Calculated properties

Crystal; Space group; System; Method; Remark; Result
Y2BiO2; I4/mmm; Pd_Bi defect, 1 in every 5 substituted; r2SCAN+SOC; -; density of states within about 0.4 eV of the Fermi level 0.139 states/eV per atom
cubic antiperovskite Ca3GeO; -; -; DFT-PBEsol; -; bulk modulus 63 GPa
MgPt5Pd2; I4/mmm; (100) surface, 9.7 Å film; DFT-HSE06; doubtful: it includes the strain energy of another functional's geometry; surface energy 1.93 J/m²
W2Mo2STe7; P3m1; neutral Te vacancy (site 5 of 7), 36-atom cell; SOGGA; -; "net spin moment of the cell 1.976 μB; largest spin moment on one atom 0.576 μB"
La5IrGa2 (010) surface; Pbam; 18.1 Å thick layer; DFT-r2SCAN; -; "mean distance to the nearest neighbour 2.961 Å; distance between the film's outermost nuclei 17.02 Å; shortest distance between two atoms 2.686 Å"
Li4BaAs2; R-3m; Si_As defect, 1 in every 14 substituted; SevenNet-l3i5 (machine-learned potential); -; substitution energy 2.36 eV
ordered Mg0.25Cd0.75S0.25Te0.75; R3m; -; SCAN+rVV10; -; theoretical band gap 0.78 eV
Ba2ZnAl7; P-4m2; -; DFT-HSE06; -; density of states within about 0.4 eV of the Fermi level 0.247 states/eV per atom
LaMoO4 (010) surface; C2/c; 17.2 Å thick layer; DFT-r2SCAN; -; electron affinity 3.41 eV
Pu2AsP; P4/mmm; -; BEEF-vdW; -; net moment 2.50 μB per atom
Ca2W2N5 (001) surface; C2/m; 17.1 Å thick layer; r2SCAN+D3(BJ); -; surface energy 0.98 J/m²
SrHOCl; P63mc; -; AM05; doubtful: it includes the strain energy of another functional's geometry; energy of formation -2.24 eV per atom